DFT results

HSE06 ΔSCF on r2SCAN+rVV10 geometries run on silanol-terminated SiO2 (α-cristobalite, (101) face) with 4.9 single ≡Si–OH sites per nm², Hf atom (in C12H34HfN4; bonded to 4 N, and to O of the surface) of reacted Hf(NEtMe)4 (turned into C12H34HfN4 (with H2 from the slab, on O)), coverage 0.61 per nm² (remark: not checked against measurements; other products may be lower; less sure for a transition metal in a compound) finished: Hf 4f7/2 BE shift (ref. Hf bound to 4 N in gaseous TEMAH) = 1.79 eV
HSE06 on r2SCAN geometries run on amorphous form of InGaZnO4, Ga atom (bonded to 5 O; to 6 O without the defect; 3.49 Å from the defect) at interstitial H (charge -1; as a hydroxyl; nearest metals Ga at 2.5 Å, In at 2.7 Å, In at 2.9 Å, In at 2.9 Å and Zn at 3.0 Å) (remark: such values missed their lab check; a learned potential made the glass; it may ionize in a larger cell; metals trap two of the electrons, and in HSE06 such forms are almost never as stable as charge +1; includes a lasting rearrangement of the glass) finished: nuclear quadrupole coupling constant C_Q of ⁷¹Ga = -24.9 MHz
rev-vdW-DF2 run on SiMe3(OMe) adsorbed on Ru(0001), with a full layer of H in fcc hollows, coverage 0.99 per nm², intact (remark: not checked against measurements) finished: E_ads (negative for stable adsorption) = -0.44 eV